| Compound | Case | Method | Remark | Result |
|---|---|---|---|---|
| sulfur vacancy with an added hydrogen atom near the interface of amorphous HfO2 deposited on monolayer MoS2 | 1.5 Å into the monolayer MoS2 from interface 1 | r2SCAN+rVV10 | one site in one model; the passivant doesn't stay bonded at the defect; its depth differs with its charge; a broken-symmetry spin state; the same calculation in HSE06 missed its lab check | Fermi level at the +1/0 charge-state crossover, relative to the monolayer MoS2 VBM 1.16 eV |
| an S vacancy with added Cl near the interface of amorphous Al2O3 on monolayer MoS2 | 1.5 Å into the monolayer MoS2 from interface 1 | HSE06+D3(BJ) | one site in one model; this method missed its lab check | Fermi level at the +1/0 charge-state crossover, relative to the monolayer MoS2 VBM 1.53 eV; Fermi level at the 0/-1 charge-state crossover, relative to the monolayer MoS2 VBM 2.07 eV |